Calculated properties

According to r²SCAN-D4//ωB97X-D3(BJ), the gas-phase dissociation CuMe2 → CuMe + CH3 (remark: not checked against measurements; the double hybrid and the other functionals disagree) has a bond dissociation energy at 0 K of 1.41 eV.
At the CCSD(T)//ωB97X-D3(BJ) level, the gas-phase bond fission of SnBrI yielding SnBr + I (remark: not checked against measurements) shows a bond dissociation energy at 0 K of 2.62 eV.
At the r²SCAN-D4//ωB97X-D3(BJ) level, the gas-phase dissociation ZrCp2Cl2 → ZrCp2Cl + Cl (remark: not checked against measurements) shows a bond dissociation energy at 0 K of 4.37 eV.
According to B2GP-PLYP-D3(BJ)//ωB97X-D3(BJ), the gas-phase dissociation SiH2(NCMe) → SiH(NCMe) + H (NCMe: acetonitrile) (remark: not checked against measurements) has a bond dissociation energy at 0 K of 3.07 eV.
According to B2GP-PLYP-D3(BJ)//ωB97X-D3(BJ), the gas-phase dissociation GaMePh → GaMe + Ph (remark: not checked against measurements) has a bond dissociation energy at 0 K of 1.97 eV.
At the PBE0-D3(BJ)//ωB97X-D3(BJ) level, the gas-phase dissociation GeH2Ph → GeH2 + Ph (remark: not checked against measurements) shows a bond dissociation energy at 0 K of 2.70 eV.
At the PBE0-D3(BJ)//ωB97X-D3(BJ) level, the gas-phase dissociation SnF(OH)3 → Sn(OH)3 + F (remark: not checked against measurements) shows a bond dissociation energy at 0 K of 4.64 eV.
At the CCSD(T)//ωB97X-D3(BJ) level, the gas-phase dissociation BMeI2 → BI2 + CH3 (remark: not checked against measurements) shows a bond dissociation energy at 0 K of 4.30 eV.
At the r²SCAN-D4//ωB97X-D3(BJ) level, the gas-phase bond fission of AlFCl2 yielding AlFCl + Cl (remark: not checked against measurements) shows a bond dissociation energy at 0 K of 4.89 eV.
At the r²SCAN-D4//ωB97X-D3(BJ) level, the gas-phase dissociation Te(vinyl)Cl → TeCl + C2H3 (remark: not checked against measurements) shows a bond dissociation energy at 0 K of 2.45 eV.
According to B2GP-PLYP-D3(BJ)//ωB97X-D3(BJ), the gas-phase dissociation InMe(NEtMe) → InMe + NEtMe (remark: not checked against measurements) has a bond dissociation energy at 0 K of 1.07 eV.
At the PBE0-D3(BJ)//ωB97X-D3(BJ) level, the gas-phase bond fission of TaO2 yielding TaO + O (remark: not checked against measurements) shows a bond dissociation energy at 0 K of 6.80 eV.
According to ωB97M-V//ωB97X-D3(BJ), the gas-phase dissociation Ru(acac)(CO) → Ru(acac) + CO (acac: acetylacetonato) (remark: not checked against measurements; far from the other functionals; a ground state's spin is unsure) has a bond dissociation energy at 0 K of 2.25 eV.
According to CCSD(T)//ωB97X-D3(BJ), the removal of CH from gaseous C2HF to leave CF (parent molecule: fluoroacetylene) (remark: not checked against measurements) has a bond dissociation energy at 0 K of 7.43 eV.
At the CCSD(T)//ωB97X-D3(BJ) level, the gas-phase bond fission of FeF2 yielding FeF + F (remark: not checked against measurements; a ground state's spin is unsure) shows a bond dissociation energy at 0 K of 5.79 eV.
According to PBE0-D3(BJ)//ωB97X-D3(BJ), the gas-phase dissociation AlMe(SiH3) → Al(SiH3) + CH3 (remark: not checked against measurements) has a bond dissociation energy at 0 K of 2.18 eV.
At the ωB97M-V//ωB97X-D3(BJ) level, the gas-phase dissociation AlMe2(NMe2) → AlMe(NMe2) + CH3 (remark: not checked against measurements) shows a bond dissociation energy at 0 K of 3.70 eV.
According to ωB97M-V//ωB97X-D3(BJ), the gas-phase dissociation H3PO3 → HOPHO + OH (parent molecule: phosphonic acid) (remark: not checked against measurements) has a bond dissociation energy at 0 K of 5.06 eV.
At the CCSD(T)//ωB97X-D3(BJ) level, the gas-phase dissociation ZnMe(vinyl) → ZnMe + C2H3 (remark: not checked against measurements) shows a bond dissociation energy at 0 K of 3.60 eV.
At the PBE0-D3(BJ)//ωB97X-D3(BJ) level, the gas-phase dissociation Ru(OMe)2 → Ru(OMe) + OCH3 (remark: not checked against measurements) shows a bond dissociation energy at 0 K of 3.38 eV.
At the B2GP-PLYP-D3(BJ)//ωB97X-D3(BJ) level, the gas-phase dissociation MoO2FCl → MoO2Cl + F (remark: not checked against measurements) shows a bond dissociation energy at 0 K of 5.64 eV.
At the B2GP-PLYP-D3(BJ)//ωB97X-D3(BJ) level, the gas-phase dissociation CuCp(PF3) → CuCp + PF3 (remark: not checked against measurements) shows a bond dissociation energy at 0 K of 2.09 eV.
At the PBE0-D3(BJ)//ωB97X-D3(BJ) level, the gas-phase dissociation HfCp(OH)3 → HfCp(OH)2 + OH (remark: not checked against measurements) shows a bond dissociation energy at 0 K of 5.19 eV.
According to PBE0-D3(BJ)//ωB97X-D3(BJ), the gas-phase bond fission of WCl5(SH) yielding WCl4(SH) + Cl (remark: not checked against measurements) has a bond dissociation energy at 0 K of 1.85 eV.